Formula & Symmetry & Functional & Reciprocal of the direction-averaged inverse hole effective mass [m0] & Voigt–Reuss–Hill shear modulus [GPa] & Isotropic Young's modulus in the Voigt–Reuss–Hill (VRH) scheme [GPa] & Largest normal-mode wavenumber at the simulation cell's Brillouin-zone center [cm⁻¹] & Alloy formation enthalpy from the Ibam parent compounds K2SiP2 and K2SiAs2 [meV per atom] & ν_VRH \\
\hline
K4Si2AsP3 & Cm, No. 8 & GGA-PBEsol & 0.864 & 12.73 & 32.79 & 476.9 & 1.430 & 0.288 \\